Simulation summary

- BiSnSbTe<sub>4</sub>, 2D slab, in-plane uniaxial ε = +2%, ⊥ shortest lattice translation: DFT (PBEsol) ionization energy 5.09 eV